Simulation summary

A slab cut parallel to the (10-10) plane of Zr₂CoGa₃ (about 9 Å thick (on the ordered crystal's own axes), with Sn for the outermost Ga) was studied in DFT-HSE06, where its workfunction equals 3.84 eV.
Within DFT-PBEsol, the perovskite YRuO₃(001) surface (10.2 Å film) is found to have a net spin moment of 0.17 μB/atom.
Within DFT-r2SCAN, a neutral Sc-on-Zr antisite in Sc2ZrPd (space group P4/mmm) (32-atom cell, from the pure elements) is found to have a defect formation enthalpy ΔHf of 0.10 eV.
Within DFT-r2SCAN, La3Au3AsP2H3 (space group R3) is found to have a direction-averaged hole mass mh (harmonic mean) of 0.250 m_e, a G_Hill of 48.28 GPa, an aggregate Young's modulus Y (VRH) of 122.2 GPa, a LaAuAsH–LaAuPH mixing energy (P3m1 endmembers as reference) of -2.839 meV/atom, a νH of 0.266 and a longitudinal acoustic velocity (polycrystalline average) of 4.155 km s⁻¹.